DFT results

When Si-N bond breaking by aqueous NH4⁺/HF2⁻ etchant in the Si nitride model cluster Si(NHSiH3)2(NH2)-NHSiH3 (microsolvated by 3 additional H2O, c(preassociated etchant) = 1 mol/L, associative path) is calculated with r2SCAN-D4/SMD//B3LYP-D4 (remark: this method missed its lab check), the Gibbs energy of the reactant complex relative to the separated reactants (25 °C) is -5.7 kJ/mol, the Gibbs energy of the first transition state relative to the separated reactants (Si-F forms, 25 °C) is 22.6 kJ/mol, the Gibbs energy of the first intermediate relative to the separated reactants (adduct, 25 °C) is -41.6 kJ/mol, the Gibbs energy of the second transition state relative to the separated reactants (H transfer, 25 °C) is -11.5 kJ/mol, the Gibbs energy of the second intermediate relative to the separated reactants (adduct, 25 °C) is -6.6 kJ/mol and the Gibbs energy of the third transition state relative to the separated reactants (H transfer, 25 °C) is -2.6 kJ/mol.
We ran ωB97M-V/C-PCM//B3LYP-D4 on OH⁻-mediated Si–N bond breaking in the Si(NH2)3-NH2 cluster model of silicon nitride in water (plus 4 explicit H2O, etchant conc. 1 M, proceeding associatively) (remark: this method missed its lab check) and found that its Gibbs energy of the reactant complex relative to the separated reactants (25 °C) is 36.3 kJ/mol, its Gibbs energy of the first transition state relative to the separated reactants (Si-O forms, 25 °C) is 70.7 kJ/mol, its Gibbs energy of the first intermediate relative to the separated reactants (adduct, 25 °C) is 44.5 kJ/mol, its Gibbs energy of the second intermediate relative to the separated reactants (adduct, 25 °C) is 28.4 kJ/mol, its Gibbs energy of the third transition state relative to the separated reactants (Si-N breaks, 25 °C) is 28.4 kJ/mol and its Gibbs energy of the product complex relative to the separated reactants (25 °C) is -40.1 kJ/mol.